## ScAuAg, (110) film, about 7 Å thick
r2SCAN meta-GGA results
density of electronic states g(E) within roughly 0.2 eV on either side of the Fermi level: 0.671 states/eV per atom

## SrCoNiP2 (space group I-4m2), (100) surface, 3.8 Å film
HSEsol results
remark: doubtful
valence band maximum below the vacuum level: 5.07 eV

## orthorhombic FePtCu (space group Imm2)
EAM (force field) results
lowest Γ-point phonon frequency excluding acoustic modes (imaginary reported as negative): 102.2 1/cm

## cubic BaPdGe (space group P213), (001) surface plane, 10.1 Å thick film
DFT (PBEsol) results
E_vac − EF: 3.14 eV

## monoclinic MnOF2 (space group P21/c), (010) surface plane, 12.3 Å thick film
DFT (PBEsol) results
density of electronic states g(E) within roughly 0.2 eV on either side of the Fermi level: 0.233 states/eV per atom
spin polarisation in the vicinity of the Fermi level: 100 %
largest local magnetic moment (spin contribution): 3.562 Bohr magnetons

## SrScPt2Zn (space group I-4m2)
DFT (PBEsol) results
lowest Γ-point phonon frequency excluding acoustic modes (imaginary reported as negative): 86.22 1/cm

## Fe2Co3Pt2 (space group C2/m)
DFT (PBEsol) results
net magnetization: 1.58 Bohr magnetons per atom

## hexagonal LaGa3 (space group P63/mmc)
r2SCAN meta-GGA results
cell parameter a: 6.645 angstrom
cell length c: 4.524 angstrom

## trigonal In2GaAs2Sb (space group P-3m1)
vdW-DF2 results
remark: doubtful: it includes the strain energy of another functional's geometry
E_f: 0.23 eV per atom

## La2Pd2Pb (space group P4/mbm), Sn substituting for Pb, 1 in 6
PET-MAD-S 1.6 (machine-learned potential) results
substitution energy E_sub: -0.26 eV

## hexagonal Hf3Ti2Ge3 (space group P63/mcm), Ga-for-Ge substitution, sublattice concentration 1/12
r2SCAN meta-GGA results
substitution energy E_sub: 0.53 eV

## rhombohedral ordered Mg0.5Hg0.5I (space group R-3m)
DFT-LDA results
hole effective mass mh* harmonically averaged over directions: 1.421 mₑ

## tetragonal Rb2PdAgF6 (space group I4/mmm)
vdW-DF results
density of electronic states g(E) within roughly 0.4 eV on either side of the Fermi level: 0.297 states/eV per atom

## tetragonal KNaLaNbO5 (space group P4/nmm), (100) surface plane, 5.8 Å thick film
r2SCAN meta-GGA results
surface formation energy: 0.88 J/m2

## CaCuF6 (space group R-3), neutral H interstitial, 32-atom cell, from the pure elements
r2SCAN+D3(BJ) results
remark: doubtful: it includes the strain energy of another functional's geometry
ΔEf: -2.94 eV

## orthorhombic Ti2Mn3PdCd2 (space group Fmmm)
r2SCAN meta-GGA results
remark: doubtful
density of electronic states g(E) within roughly 0.4 eV on either side of the Fermi level: 0.774 states/eV per atom
spin polarisation in the vicinity of the Fermi level: -37.41 %
largest local magnetic moment (spin contribution): 3.670 Bohr magnetons

## cubic SrSnF6 (space group Fm-3m), (001) surface plane, 8.7 Å thick film
r2SCAN meta-GGA results
valence band maximum below the vacuum level: 9.66 eV

## Ti4AgZn, (110) film, about 8 Å thick, with Au for the outermost Ag
r2SCAN meta-GGA results
calculated Eg: 0.00 eV

## monoclinic SrIn2I4 (space group C2/m), (100) surface plane, 12.2 Å thick film
HSE06 hybrid DFT results
calculated minimum direct band gap: 3.278 eV

## tetragonal CaFePN (space group P4/nmm), Zr-for-Ca substitution, sublattice concentration 1/8
r2SCAN meta-GGA results
cell parameter a: 3.645 angstrom
cell length c: 7.893 angstrom
average of the 5 shortest interatomic distances from the doping site: 2.309 angstrom
volume change per atom: -1.552 %

## Mg2Zn3S4Te (space group R3m), (11-20) surface, 5.9 Å film
MACE-MPA-0+D3(BJ) (machine-learned potential) results
surface formation energy: 0.55 J/m2

## orthorhombic SrCa3Au8Al4 (space group Imm2)
DFT (PBEsol) results
density of electronic states g(E) within roughly 0.4 eV on either side of the Fermi level: 0.402 states/eV per atom
mixing energy relative to CaAu2Al and SrAu2Al in the P63/mmc structure: 10.71 meV atom⁻¹

## monoclinic CaAu2GeS2Se2 (space group C2)
PET-MAD-S 1.6 (machine-learned potential) results
atomic volume: 25.7 Å³ per atom

## rhombohedral CaScSe2 (space group R-3m), (11-20) surface plane, 7.9 Å thick film
DFT (PBEsol) results
E_vac − EF: 2.88 eV